Simulation summary

crystal	space group	case	functional	remark	result
reaction Cu(P(CH3)3)(acac)* → Cu(P(CH3)3)* + acac* on Al-terminated θ-CuAl2(001) precovered with 1.6 acac per nm²	-	1.83 nm² cell, acac: acetylacetonate	rev-vdW-DF2	this method missed its lab check on clean surfaces' barriers; the layer rearranges into a higher form than its reference, and a lower one may exist; any barrier to entering the layer is left out; only an estimate, as no saddle converged	E_TS − E(gas-phase reactant) -3.50 eV
monoclinic zirconium(IV) oxide	P21/c	(Si_Zr + N_O) complex, lowest-energy configuration for each charge state	DD-r²SCAN	the supercell may bias an open shell's anisotropy; not checked against measurements	change in formation energy per unit tensile biaxial strain in the (001) plane for charge state +2 with the Fermi level at the valence band maximum 76 meV/%; first derivative of the defect formation energy with respect to tensile strain, [100] uniaxial stress, q = +2, Fermi level pinned at the top of the valence band 70 meV/%
amorphous Ga-Zn oxide (Ga:Zn = 1:2)	-	O atom (bonded to 2 Ga and 2 Zn; 3.99 Å from the defect) at interstitial H (charge +1; as a hydroxyl; nearest metals Zn at 2.4 Å, Zn at 2.5 Å, Ga at 2.6 Å, Zn at 2.7 Å and Ga at 3.4 Å)	r2SCAN meta-GGA	not checked against measurements; a learned potential made the glass; includes a lasting rearrangement of the glass; without the cell's charged background, about 0.2 eV higher per unit of positive charge; with the core hole its sign may differ	initial-state chemical shift of the O 1s binding energy from its mean in the defect-free film 0.66 eV; O 1s binding energy shift in the initial-state approximation, relative to the same atom without the defect -0.06 eV
amorphous InGaZnO_x (In/Ga/Zn molar ratio 2/3/1)	-	O atom (neighbours Ga at 1.82 Å (which has 4 O), Ga at 1.88 Å (3 O), Ga at 1.90 Å (5 O); 2.89 Å from the defect) at an O vacancy with one H 2.3 Å away (charge 0; as H on metal; the missing O was bonded to 2 Ga and 1 Zn; the metals nearest to the vacant site are Ga at 1.6 Å, Zn at 2.6 Å, Ga at 2.9 Å, Zn at 3.4 Å and Ga at 3.4 Å)	HSE06 on r²SCAN geometries	not checked against measurements; a learned potential made the glass; this form is never the stable one in HSE06	Fermi contact coupling A_iso of ¹⁷O -67.0 MHz; ¹⁷O hyperfine tensor eigenvalue closest to zero -56.0 MHz; intermediate-magnitude principal value of the ¹⁷O hyperfine tensor -56.6 MHz; oxygen-17 principal hyperfine parameter A of largest magnitude -88.3 MHz
HCOOH* → CHOH* + O* on Mo(321) precovered with 9.0 CO/nm²	-	cell cross-section 1.11 nm^2	harmonic transition-state theory on RPBE//rev-vdW-DF2	the layer rearranges into a higher form than its reference, and a lower one may exist; the layer has a lower arrangement that the search missed; the barrier may be too high, as the path starts above the reactants' lowest state; the search may have missed a lower arrangement of the layer	300 °C reverse rate constant per site at unit coverages, log10(k/s⁻¹) 10.3
hydrogen interstitial (H_i) in amorphous In-Si oxide with In:Si = 14:1	-	152-atom cell, configuration 6	HSE06 hybrid DFT	a learned potential made the glass; the activation energy is too high, to judge by measurements on In-Ga-Zn oxides	long-range migration enthalpy E_m from the ground-state site, q = +1 1.44 eV
m-hafnium(IV) oxide	-	(H_i + Ti_Hf) complex, net magnetization 0 μB (q = -1), 1 μB (q = -2), metastable geometry for q = -2	r2SCAN meta-GGA	one charge is never the lowest (negative U); the pair isn't bound at some charges; from an extrapolated curve; such values missed their lab check	reorganization energy in charge state -2, from the optimized geometry of charge state -1 0.97 eV; Huang–Rhys factor on the q = -2 potential energy surface, starting from the q = -1 structure 21
O-vacancy complex with 2 N in place of 2 neighboring O, near the interface between amorphous HfO2 and the amorphous SiO2 beneath it	-	0.3 Å into the a-HfO2 from interface 1	r2SCAN meta-GGA	one site in one model; involves a charge at which two N have bonded as N2 or its anion; the defect moves or rebonds away from this site; an unsure charge correction; the same calculation in HSE06 missed its lab check	E_t − E_v (+6/+5), a-HfO2 0.39 eV; E_t − E_v (+5/+4), a-HfO2 1.02 eV
Al(NH2)2(NH3)-NHAl(NH2)2(NH3) + H2O2(aq) Al-N bond-cleavage step without O-O scission, on a cluster model of AlN	-	3 additional explicit water molecules, 1 M etchant, pathway in which the metal first binds the incoming group	PBE0-D3(BJ)/SMD//B3LYP-D4	this method missed its lab check; includes the metal's uptake of water; the metal may hold too few waters; forms with a further bridge, which can be much lower, were left out	ΔG(separated reactants → reactant complex) at 25 °C -214.4 kJ mol⁻¹; Gibbs free energy of the first transition state (Al-O bond formation) relative to the separated reactants at 25 °C -174.8 kJ mol⁻¹; Gibbs free energy of the intermediate (bond intact, new non-water ligand on the metal) relative to the separated reactants at 25 °C -219.7 kJ mol⁻¹; Gibbs free energy of TS2 (Al–N bond cleavage) relative to the separated reactants at 25 °C -176.3 kJ mol⁻¹; Gibbs energy ΔG of the post-reactive complex relative to the reactants at infinite separation (25 °C) -223.1 kJ mol⁻¹
an extra Al atom in amorphous La2Hf2O7	-	charge +3, Fermi level at mid-gap, mean over cells' lowest sites	HSE06 on r²SCAN geometries	not checked against measurements; a learned potential made the glass	E_sol (ref. free Al atom) -7.36 eV
polar o-Hf0.75Zr0.25O2 with 6.25% of the cations replaced by Al and 1.56% of the O sites left vacant as compensation	-	stress-free, one Hf23Zr7Al2O63 SQS, most favourable unconstrained ferroelectric reversal path identified in a cell of 32 f.u.	HSE06 on r²SCAN+rVV10 geometries	not checked against measurements	energy barrier to polarisation reversal, ΔE_b 29.0 meV per formula unit
amorphous InGaZnO_x (In/Ga/Zn molar ratio 2/1/1)	-	O atom (bonded to 1 In, 1 Ga and 1 Zn; 3.87 Å from the defect) at interstitial H (charge +1; as a hydroxyl; nearest metals Zn at 2.5 Å, In at 2.5 Å, Ga at 2.7 Å, In at 2.7 Å and In at 2.9 Å)	LAK on r²SCAN geometries	such values missed their lab check; a learned potential made the glass; includes a lasting rearrangement of the glass	¹⁷O quadrupole coupling C_Q (eQV_zz/h) 4.06 MHz
Rh(MeCp)(chd) adsorbed on Rh(111) precovered with 7.6 CO per nm²	-	1.57 nm² cell, chd: 1,3-cyclohexadiene	r²SCAN+rVV10//rev-vdW-DF2	the same calculation in rev-vdW-DF2 missed its lab check on clean surfaces; the slab's lower magnetic state isn't used	adsorption energy E_ads (negative = bound) -2.62 eV; E_ads − E_ads(clean surface), positive if weaker -0.89 eV
reaction intermediate for cleavage of the In–O bond in In(OH)2(H2O)-OIn(OH)2(H2O) (In2O3 cluster model) by HCl in aqueous solution	-	3 further explicit waters, etchant at 1 mol/L, its parts already together, a path on which the metal first binds the new group; at this point: with the bond whole and a new group other than water on the metal	B3LYP-D4/C-PCM	-	angle of the new bond relative to the bond to the leaving group 173 deg
Ti2AlN	P63/mmc	MAX phase, relaxed shear along [2-1-10] on (0001)	RPBE	the same calculation in r2SCAN missed its lab check	theoretical strength in shear τ_th (first local maximum of the Cauchy stress) 12.6 GPa
NH2N on the (100) surface of iridium	-	-	rev-vdW-DF2	-	total net Bader charge summed over the adsorbate atoms -0.16 e; change in work function due to adsorption of one adsorbate per 1.19 nm² -1.03 eV; highest harmonic vibrational frequency of the adsorbate 3520 cm^-1
wurtzite GaN	P63mc	Cd on Ga's site next to a vacancy of Ga, net spin 1 μB at charge +1 and 0 μB at charge 0	HISS + one-dimensional multiphonon theory with HSE06 coupling	the same atoms are lower as another defect; from an extrapolated curve; such values missed their lab check badly, and real capture can be far faster	hole capture cross section by direct multiphonon emission at 300 K for the defect in charge state 0 6.1e-17 cm²
amorphous In-Ga mixed oxide with a molar In-to-Ga ratio of 1:2	-	Ga atom (bonded to 4 O; 2.44 Å from the defect) at interstitial H (charge -1; as a hydroxyl; nearest metals Ga at 2.4 Å, Ga at 2.5 Å, Ga at 2.6 Å, Ga at 2.6 Å and In at 2.8 Å)	r2SCAN meta-GGA	such values missed their lab check; a learned potential made the glass; metals trap two of the electrons, and in HSE06 such forms are almost never as stable as charge +1; includes a lasting rearrangement of the glass	gallium-71 quadrupolar coupling C_Q 27.6 MHz; asymmetry parameter η of the electric field gradient tensor 0.55
c-elemental silicon	-	(F_i + Zn_Si) complex, lowest-energy configuration for each charge state	HSE06 hybrid DFT	-	Ω_rel for q = -1 with E_F at the valence-band maximum 15.7 Å³; relaxation volume in charge state -1 with the Fermi level at the conduction band minimum 18.6 Å³; biaxial strain coefficient of the defect formation energy ((001) plane, tensile positive), lowest value over all orientations, charge state -1, Fermi energy at the valence-band edge -125 meV/%; largest (most positive) strain derivative of the formation energy among defect orientations, (001) biaxial tension, charge state -1, Fermi level at the valence band maximum -117 meV/%; dE_f/dε for uniaxial stress ∥ [110] (ε > 0 in tension, q = -1, E_F = E_VBM, min. over orientations) -94 meV/%; formation energy change per unit tensile strain under [110] uniaxial stress, highest value over orientations, q = -1, E_F at the valence band maximum -23 meV/%
scandium trialuminide	Pm-3m	Cd_Al defect, Δμ_i ≤ 0 and vacancy E_f ≥ 0 as the only bounds on the rich limits, no limits from other compounds	RPBE on r²SCAN geometries	not checked against measurements	heat of solution of bulk cadmium at the Al-rich limit 0.47 eV; heat of solution of bulk cadmium at the Sc-rich limit -0.11 eV
wurtzite BeO with Zn on 50% of the cation sites	-	stress-free, one quasi-random Be24Zn24O48 cell, lowest unconstrained path found for polarization reversal in 48 formula units	DFT (PBEsol)	not checked against measurements	energy barrier to polarisation reversal, ΔE_b 52.9 meV per formula unit
a-La2Si2O7	-	reaction Si-O + H2 → Si-H + H-O of one molecule with one Si-O bond, saddle point for a typical Si–O bond (1.61 Å), Si coordinated by 4 O, leaving O coordinated by 1 Si and 2 La, angles to the bond 100° and 143°	r²SCAN+rVV10	a learned potential made the glass; the attacked bond doesn't fully break	wavenumber of the imaginary mode with the remaining glass immobilised 1114 cm^-1; Si–O distance (attacked atom to leaving atom) 1.71 Å; internuclear distance r between the target silicon and the molecule's hydrogen atom that attacks it 1.74 Å; internuclear distance r between the attacking and transferred H atoms of the molecule 1.16 Å; interatomic distance between the departing O and the migrating H 1.15 Å
the reaction Ta((CH3)3CN)(N(CH3)2)3(NH3)* → Ta((CH3)3CN)(HN(CH3)2)(N(CH3)2)2(NH2)* on N-terminated ε-TaN(10-11)	-	-	harmonic transition-state theory on rev-vdW-DF2	this method missed its lab check on barriers; further bonds break past the saddle	log10 of the reverse rate constant in s⁻¹ at 300 °C 1.3
RuH2(PF3)2(ads) → RuH2(PF3)(ads) + PF3(ads) on mixed-terminated (Al/Ru) RuAl(110)	-	-	harmonic transition-state theory on RPBE//rev-vdW-DF2	a bond is so stretched that an adsorbate may be little more than its pieces; a ligand is bound by another atom than usual	log₁₀ of the forward rate constant k_f (s⁻¹) at 200 °C 12.9; log₁₀ of the forward rate constant k_f (s⁻¹) at 300 °C 12.9; log₁₀ of the forward rate constant k_f (s⁻¹) at 400 °C 12.9